With MACE-MPA-0 (machine-learned potential), we obtain for an Y6In2C(111) slab (Fm-3m) (5.6 Å film) a surface formation energy of 0.81 J m⁻².

With HSE06, we obtain for sodium incorporated on the barium sublattice (Na_Ba) in BaGaBO3F2 (P6_3/m) (1 in 6) a calculated width of the largest electronic gap close to E_F of 6.717 eV, a calculated E_LUMO − E_HOMO of 0.000 eV, a total magnetization of the cell of 1 μ_B and a highest spin moment of any atom of 0.099 μ_B.

Calculations on a neutral interstitial hydrogen atom (H_i) in WMo2AlN4 (P3m1) (32-atom cell, from the pure elements) with r²SCAN+SOC (remark: doubtful: it includes the strain energy of another functional's geometry) yield an E_f of -0.49 eV.

With GGA-PBEsol, we obtain for platinum incorporated on the cobalt sublattice (Pt_Co) (site 3 of 6) in Co6AgCu7 (Amm2) (16.7% Pt) a density of states N(E) averaged over approximately E_F ± 0.4 eV of 0.779 states/eV per atom, a degree of spin polarisation around E_F of -49.63 %, a total magnetization of the cell of 7.79 μ_B and a highest spin moment of any atom of 1.651 μ_B.

With r²SCAN, we obtain for rhodium incorporated on the silicon sublattice (Rh_Si) in B20 CoSi (P2_13) (1 in 16) a substitution energy of 2.46 eV.

Calculations on a TiNi2Si3(101) slab (I4/mmm) (11.0 Å film) with r²SCAN+rVV10 yield a calculated bandgap of 0.00 eV.

Calculations on germanium incorporated on the carbon sublattice (Ge_C) (site 2 of 2) in Ti4C3O (Cmmm) (1 in 12) with GGA-PBEsol yield a density of states N(E) averaged over approximately E_F ± 0.4 eV of 0.346 states/eV per atom.

With r²SCAN+SOC, we obtain for a neutral V vacancy in Y2VIr3 (R-3m) (24-atom cell) a density of states N(E) averaged over approximately E_F ± 0.4 eV of 0.564 states/eV per atom.

With HSEsol, we obtain for an Y2PtAg(110) slab (P4/mmm) (5.0 Å film) (remark: doubtful: it includes the strain energy of another functional's geometry) a surface formation energy of 1.06 J m⁻².

With r²SCAN, we obtain for cadmium incorporated on the gallium sublattice (Cd_Ga) in Ca3Mg2Ga (C2/m) (1 in 6) a substitution energy of 0.21 eV.

Calculations on a freestanding sheet of Sn3PtS8 (P2/m) (2 layers) with HSE06+D3 yield a VBM depth below vacuum of 7.07 eV.

With r²SCAN, we obtain for carbon incorporated on the nitrogen sublattice (C_N) (next to 3 W and 3 Y) in YWN2 (Pnma) (1 in 16) a substitution energy of 1.88 eV.

With optB88-vdW, we obtain for KBaMo6Te6 (P-6) (remark: doubtful) a density of states N(E) averaged over approximately E_F ± 0.4 eV of 0.315 states/eV per atom.

Calculations on FeZn (P4/mmm) with r²SCAN yield a lattice parameter a of 2.537 angstrom, a lattice constant c of 3.886 angstrom, a ρ of 8.047 g/cm^3, a mean NN distance of 2.537 angstrom and a minimum distance between any two atoms of 2.537 angstrom.

Calculations on the (110) surface of AgBSe2 (I-42d) (8.0 Å film) with vdW-DF-C09 yield a VBM depth below vacuum of 5.46 eV.

Calculations on a LuAgTe2(001) slab (P-42_1m) (9.2 Å film) with SevenNet-0 (machine-learned potential) yield a surface formation energy of 0.28 J m⁻².

With r²SCAN, we obtain for TaRhCuGa (F-43m) a ΔH_f of -0.35 eV per atom.

Calculations on a neutral platinum-on-germanium antisite (Pt_Ge) (next to 2 Pt and 4 W) in WPt2Ge3 (Pmc2_1) (24-atom cell, from the pure elements) with HSE06 (remark: doubtful: it includes the strain energy of another functional's geometry) yield an E_f of 1.68 eV.

Calculations on the (0001) surface of VSn2 (P6422) (7.3 Å film) with r²SCAN (remark: doubtful) yield an electron work function of 4.27 eV.

With LDA, we obtain for Sc2InN3 (I4/mmm) an atomic volume of 11.4 Å³/atom.

With r²SCAN+rVV10+SOC, we obtain for a neutral Ga vacancy (site 7 of 7) in Ga7PAs6 (R3m) (42-atom cell, from the pure elements) (remark: doubtful: it includes the strain energy of another functional's geometry) an E_f of 3.69 eV.

With HSE06, we obtain for Pt3NiAl4 (P4/mmm) a calculated bandgap of 0.00 eV.

Calculations on H2Al2TeSeO10 (C2) with GGA-PBEsol yield a ΔH_f of -1.54 eV per atom.

With GGA-PBEsol, we obtain for a Na3As-type Na3P(10-10) slab (8.5 Å film) an electron work function of 3.01 eV.

With BEEF-vdW, we obtain for Mn6Al19Ga (Cm) a density of states N(E) averaged over approximately E_F ± 0.4 eV of 0.510 states/eV per atom, a degree of spin polarisation around E_F of 1.97 % and a highest spin moment of any atom of 1.469 μ_B.

With HISS, we obtain for a (10-10) film of WTi2O6 (about 13 Å thick (on the ordered crystal's own axes), with V for the outermost Ti) a highest spin moment of any atom of 1.692 μ_B.

Calculations on YTa3N6 (P2_1/m) with GGA-PBEsol yield a calculated width of the largest electronic gap close to E_F of 0.427 eV and a calculated E_LUMO − E_HOMO of 0.427 eV.

Calculations on a SnGeO4(001) slab (C2/m) (14.8 Å film) with HSE06 yield an EA of 5.35 eV.

With GGA-PBEsol, we obtain for CaHgI2 (R-3m) (remark: doubtful: it relaxed to a cell whose proportions differ from the given one's by over 8%) a C13 of 3.99 GPa, a C33 of 10.33 GPa, a C44 of 3.68 GPa, a polycrystalline Poisson's ratio ν (Hill average) of 0.243, a longitudinal sound speed in the polycrystalline material of 1.706 km s⁻¹ and an aggregate shear-wave velocity V_S of 0.994 km s⁻¹.

Calculations on a (101) surface slab of NbPd (about 9 Å thick ({111} on the underlying cubic axes)) with SCAN+rVV10 yield an electron work function of 4.77 eV.

With GGA-PBEsol, we obtain for a neutral missing oxygen atom (v_O) (site 2 of 4) in SiP2O7 (P2_1/c) (40-atom cell, from the pure elements) an E_f of 4.47 eV.

Calculations on Cd2Zn3Se5 (I-4m2) with r²SCAN+D3(BJ)-ATM yield a calculated E_g (direct) of 1.351 eV.